Simulation summary

r²SCAN predicts that InTlSeBr6 [I-4, No. 82] has a maximum phonon frequency at Γ (simulation cell) of 207.7 1/cm.

GGA-PBEsol gives Rb2Ca2AsSb [P4mm] a maximum phonon frequency at Γ (simulation cell) of 237.0 1/cm.

r²SCAN+D3(BJ) gives Ta2O5 [C2/m, No. 12] a maximum phonon frequency at Γ (simulation cell) of 933.4 1/cm.

r²SCAN predicts that HgSe [Cmc21] has a maximum phonon frequency at Γ (simulation cell) of 174.4 1/cm.

HSE06 predicts that Ag2SiSe3 [Cmc21] has a maximum phonon frequency at Γ (simulation cell) of 458.5 1/cm.

rVV10 predicts that Ge2STeSe2 [Cm, No. 8] has a maximum phonon frequency at Γ (simulation cell) of 357.3 1/cm and a formation energy referenced to the Cm phases of Ge2SSe3 and Ge2STe3 of 9.289 meV/atom.

r²SCAN predicts that ZnAg2GeS4 [Pc, No. 7] has a maximum phonon frequency at Γ (simulation cell) of 385.9 1/cm.

HSE06 predicts that InVF3 [Pm-3m, No. 221] (-1% (111) biaxial strain) has a maximum phonon frequency at Γ (simulation cell) of 492.8 1/cm, a maximum atom-resolved spin moment of 2.447 μ_B, an E(ε) − E(0) of 0.830 meV/atom and an average of the two in-plane principal stresses (tension taken as positive) of -0.891 GPa.

HSE06 predicts that Bi4Rh4Se3S [R3, No. 146] has a maximum phonon frequency at Γ (simulation cell) of 302.9 1/cm and a formation energy referenced to the P213 phases of RhBiSe and RhBiS of 6.610 meV/atom.

GGA-PBEsol gives Cu2PbO3 [P2/m, No. 10] a maximum phonon frequency at Γ (simulation cell) of 581.9 1/cm.

r²SCAN+D3(BJ)-ATM gives VSr3AsO8 [R3m, No. 160] a maximum phonon frequency at Γ (simulation cell) of 902.4 1/cm.

r²SCAN gives MnVZr2 [R-3m, No. 166] (at the lattice parameters of Zr2VW) (remark: doubtful) a maximum phonon frequency at Γ (simulation cell) of 201.7 1/cm.

GGA-PBEsol predicts that CaBi2S3O [Cm] has a maximum phonon frequency at Γ (simulation cell) of 356.2 1/cm and a formation energy referenced to the C2/m phases of CaBi2O4 and CaBi2S4 of 52.17 meV/atom.

r²SCAN gives HgMg3Te4 [P-43m, No. 215] a maximum phonon frequency at Γ (simulation cell) of 266.0 1/cm and a formation energy referenced to the F-43m phases of HgTe and MgTe of 8.604 meV/atom.

HSE06 predicts that PdTlKCl3Br [Pm, No. 6] has a maximum phonon frequency at Γ (simulation cell) of 323.3 1/cm and a formation energy referenced to the Amm2 phases of Tl2PdCl3Br and K2PdCl3Br of 0.682 meV/atom.

vdW-DF3-opt2 gives MoWTe4 [Pmm2] a maximum phonon frequency at Γ (simulation cell) of 277.4 1/cm.

r²SCAN predicts that SnHgAgCuS4 [I-4, No. 82] has a maximum phonon frequency at Γ (simulation cell) of 334.0 1/cm and a formation energy referenced to the I-42m phases of Cu2HgSnS4 and Ag2HgSnS4 of -2.272 meV/atom.

r²SCAN gives Al2In3Sc3N8 [P2/m, No. 10] a maximum phonon frequency at Γ (simulation cell) of 676.4 1/cm.

optB88-vdW predicts that cubic GeTe [Fm-3m, No. 225] has a maximum phonon frequency at Γ (simulation cell) of 73.55 1/cm.

GGA-PBEsol predicts that HfCa6Se8 [Fm-3m, No. 225] has a maximum phonon frequency at Γ (simulation cell) of 262.2 1/cm, a Hill-averaged Poisson ratio of 0.230, a polycrystalline longitudinal sound velocity of 4.409 km s⁻¹, a transverse sound velocity vt of the polycrystalline aggregate of 2.612 km s⁻¹ and a Debye temperature (elastic) of 289.7 K.

r²SCAN gives HgAgCuGeS4 [I-4, No. 82] a maximum phonon frequency at Γ (simulation cell) of 365.6 1/cm and a formation energy referenced to the I-42m phases of Cu2HgGeS4 and Ag2HgGeS4 of 0.641 meV/atom.

r²SCAN+rVV10 predicts that HgPbS2 [C2/m, No. 12] has a maximum phonon frequency at Γ (simulation cell) of 244.5 1/cm.

HSE06 gives AuAgY2Sr2Se2Te4 [Amm2, No. 38] a maximum phonon frequency at Γ (simulation cell) of 172.9 1/cm and a formation energy referenced to the Cmcm phases of SrYAuSeTe2 and SrYAgSeTe2 of -0.471 meV/atom.

SevenNet-0+D3(BJ) (machine-learned potential) gives HgCdSe2 [Cm, No. 8] a maximum phonon frequency at Γ (simulation cell) of 177.7 1/cm and a formation energy referenced to the P63mc phases of CdSe and HgSe of 6.650 meV/atom.

r²SCAN predicts that In2AgCuSe4 [I-4, No. 82] has a maximum phonon frequency at Γ (simulation cell) of 211.0 1/cm and a formation energy referenced to the I-42d phases of CuInSe2 and AgInSe2 of 4.846 meV/atom.

MACE-MPA-0 (machine-learned potential) predicts that A15 Nb has a maximum phonon frequency at Γ (simulation cell) of 240.4 1/cm.

r²SCAN gives SrS2 [C2/c, No. 15] (at the lattice parameters of CaS2) a maximum phonon frequency at Γ (simulation cell) of 474.3 1/cm.

r²SCAN predicts that Li2GeO3 [P2_12_12_1, No. 19] has a maximum phonon frequency at Γ (simulation cell) of 863.5 1/cm.

PET-MAD-S 1.6 (machine-learned potential) gives Nb2C [P-3m1, No. 164] a maximum phonon frequency at Γ (simulation cell) of 615.1 1/cm.

PET-OMat-S (machine-learned potential) gives Ga2In4NPSb4 [Pmm2, No. 25] a maximum phonon frequency at Γ (simulation cell) of 455.1 1/cm.

HSE06 gives Ga2AgAsTe2 [I-4m2, No. 119] a maximum phonon frequency at Γ (simulation cell) of 252.4 1/cm.

PET-OMat-S (machine-learned potential) gives Ga2AlPdSr2 [P-6m2, No. 187] a maximum phonon frequency at Γ (simulation cell) of 286.8 1/cm and a formation energy referenced to the P-6m2 phases of Sr2PdGa3 and Sr2PdAl3 of -0.287 meV/atom.